Simulation summary

formula; space group; system; method; remark; result; experiment
Be7O4N2; P63/mmc; -; r2SCAN+rVV10; -; "mass per unit volume 2.89 g/cc; ΔE vs. competing phases 44 meV atom⁻¹; E_coh per atom 6.01 eV per atom"; -
Mo2Si2O7; P21/c; -; r2SCAN+U; -; average volume per atom 11 Å³ per atom; -
TaSnGaS5; P1; -; r2SCAN+rVV10; the magnetic order is undecided; net spin moment 0.0 μB/atom; -
Sn3InLiCs4; P1; -; r²SCAN; -; formation energy -0.3 eV per atom; -
CuVSi; I4/mmm; -; r²SCAN; -; formation energy -0.3 eV per atom; -
Co2La3C3; P-62m; -; r²SCAN; -; formation energy -0.1 eV per atom; -
B1 VC; -; -; r²SCAN; -; "modulus of rigidity 229 GPa; Young's modulus 555 GPa"; shear modulus = 163 GPa (polycrystal, 298 K), Young's modulus = 422 GPa
CaB2O4; P21; (010) facet; r²SCAN; -; surface formation energy 0.9 J m-2; -
CaSiAs2S6; Cm; -; r²SCAN; -; "mass per unit volume 2.51 g/cc; ΔE vs. competing phases 97 meV atom⁻¹; E_coh per atom 3.74 eV per atom"; -
ScAg2SbO5; Pnna; -; r2SCAN+rVV10; -; average volume per atom 13 Å³ per atom; -
In2GeSe2; R3m; -; r²SCAN; -; "mass per unit volume 5.23 g/cc; ΔE vs. competing phases 3 meV atom⁻¹; E_coh per atom 3.29 eV per atom"; -
MgCaTe2; R-3m; -; r2SCAN+rVV10; -; average volume per atom 29 Å³ per atom; -
VCu2O5; Pnnm; -; HSE; -; average volume per atom 13 Å³ per atom; -
PtTi2O6; Pnc2; -; r²SCAN; -; "mass per unit volume 6.85 g/cc; ΔE vs. competing phases 7 meV atom⁻¹; E_coh per atom 5.98 eV per atom"; -
SrBr2; Pnma; -; r²SCAN; -; "mass per unit volume 3.90 g/cc; ΔE vs. competing phases -829 meV atom⁻¹; E_coh per atom 3.91 eV per atom"; "SrBr2 (P4/n): cohesive energy = 271.8 kcal/mol (298 K); SrBr2 (tetragonal, P4/n): density = 4.216 g/cm³ (298 K)"
Ni9N; P321; -; r²SCAN; -; "mass per unit volume 8.83 g/cc; ΔE vs. competing phases 50 meV atom⁻¹; E_coh per atom 4.62 eV per atom; D(EF) 1.02 per eV per atom"; -
Cu6Ca5O12; P2/c; -; r2SCAN+U, by a search for non-collinear orders; -; net magnetisation with non-collinear spins allowed 0.00 μB per formula unit; -
RuNi2Mg5O8; I4/mmm; -; r²SCAN; -; "largest site-resolved magnetic moment 1.55 μ_B; saturation magnetization 0.00 T; energy by which FM order is favored over the best competing order -188.7 meV per magnetic atom"; -
Bi2ZnFeTe5; P-1; -; r2SCAN+rVV10; -; average volume per atom 32 Å³ per atom; -
NiMgCa4Si2; I4/mcm; -; r²SCAN; -; bulk modulus B0 50 GPa; -
OsRe4C; Pmm2; -; r²SCAN; -; "modulus of rigidity 240 GPa; Young's modulus 603 GPa"; -
ZrZnO3; C2/m; -; r²SCAN; -; "mass per unit volume 5.42 g/cc; ΔE vs. competing phases 81 meV atom⁻¹; E_coh per atom 5.96 eV per atom"; -
Mn2Hf3MoN3; Cmme; -; GGA-PBEsol; -; "mass per unit volume 12.17 g/cc; ΔE vs. competing phases 105 meV atom⁻¹; D(EF) 0.45 per eV per atom"; -
Mn8Ti3Zr; P3m1; (11-22) facet, spin-restricted; GGA-PBEsol; -; surface formation energy 3.1 J m-2; -